DFT results

hybrid DFT (HSE06) predicts that Ti on In's site in In3AlAs4 (space group P-43m) (an ordered alloy, with the pure elements as reservoirs) (remark: a hybrid suits this metal reservoir poorly; not checked against measurements) has a defect formation energy at mid-gap of -0.18 eV, a q minimizing the formation energy E_f(q) at EF = Eg/2 above the VBM of 0.00 e, a defect formation energy at the valence band maximum (q = +1) of -0.56 eV and a defect formation energy at the valence band maximum (q = 0) of -0.18 eV.